Computed values

At the r2SCAN+SOC level, Ti4PdS8(110) [I-4m2] (thickness t = 9.9 Å) (remark: doubtful: it includes the strain energy of another functional's geometry) shows a surface energy σ of 0.36 J/m².
According to r2SCAN, ScAgSe2(100) [P212121] (thickness t = 9.9 Å) has an E_vac − E_CBM of 4.29 eV.
According to LDA, In substituting for Ta in rock-salt TaC [Fm-3m] (1 in 27) (remark: doubtful: it includes the strain energy of another functional's geometry) has a ΔE_sub of 5.10 eV.
According to SevenNet-l3i5 (machine-learned potential), InAl4N2P3 [R3m] has a heat of formation of -0.51 eV atom⁻¹.
According to PBEsol, Hf substituting for Y in YScAg4 [P4/mmm] (1 in 4) has a N(E) within ~0.4 eV of EF of 0.408 states/eV per atom.
At the HSE06 level, the (11-20) surface of CaZnOS [P63mc] (5.6 Å film) shows a mean nearest-neighbour distance of 2.047 Å, a separation of the film's two opposite outermost atomic planes of 4.031 Å and a separation of the closest pair of atoms of 1.830 Å.
According to HSE12s, the (110) surface of CoCrO4 [Cmcm] (13.4 Å film) (remark: doubtful: this k-mesh is coarse for a metal) has an ionization energy of 6.76 eV.
At the MACE-MPA-0 (machine-learned potential) level, Ga3B2NP4 [R3m] shows a Hill shear modulus of 42.78 GPa, a Young's modulus (Voigt–Reuss–Hill average) of 109.5 GPa, a c11 of 131.8 GPa, a c12 of 41.93 GPa, a c13 of 56.84 GPa and a c33 of 187.2 GPa.
At the PBEsol+D3(BJ) level, a neutral missing antimony atom (site 2 of 2) in CsKMg2Sb2 [P4mm] (periodic cell with 24 atoms) shows a calculated max. energy gap near EF of 0.387 eV and a calculated energy gap between occupied and unoccupied states of 0.000 eV.
At the HISS level, SnZrBr6(11-20) [R-3] (thickness t = 10.2 Å) shows an ionization energy of 7.56 eV.
At the LDA level, Ba2HfOS3(010) [Immm] (thickness t = 12.4 Å) shows a calculated minimum vertical band gap of 1.217 eV.
According to rev-vdW-DF2, indium incorporated on the mercury sublattice in Cd3HgS2Se2 [R3m] (on 1 of 4 sublattice sites) (remark: doubtful: it includes the strain energy of another functional's geometry) has a ΔE_sub of -0.61 eV.
According to PBEsol, AgAuPdSn [P3m1] has a N(E) within ~0.2 eV of EF of 0.333 states/eV per atom, an average vF of 7.308 10⁵ m/s, a Hill shear modulus of 18.91 GPa, a Young's modulus (Voigt–Reuss–Hill average) of 53.76 GPa, a c11 of 122.2 GPa and a c12 of 97.14 GPa.
According to MS-PBEl, a film, in (101) orientation, of YNi2Cu4 (around 8 Å in thickness, indices relative to the ordered structure's axes, outermost Cu exchanged for Pd) has a work function Φ of 4.60 eV.
At the HSE06 level, indium incorporated on the zinc sublattice in Y5Zn2Bi [I4/mcm] (on 1 of 8 sublattice sites) shows a N(E) within ~0.4 eV of EF of 0.643 states/eV per atom.
At the PBEsol level, a neutral hafnium antisite on the aluminum site in HfPd5Al [P4/mmm] (periodic cell with 56 atoms) shows a N(E) within ~0.4 eV of EF of 0.195 states/eV per atom.